CdSnO₂ (P4/nmm, #129), at 1 GPa by r2SCAN+D3(BJ) => electron effective mass 0.47 m_e